crystal & space group & theory & remark & reaction exothermicity with solid nickel [eV per Ni atom] \\
\hline
tetragonal La₂O & P4/mmm & DFT-r2SCAN & the crystal is unstable & 0.94 \\
Ta₄AlC₃ MAX phase & - & DFT-r2SCAN & the crystal is unstable & 1.31 \\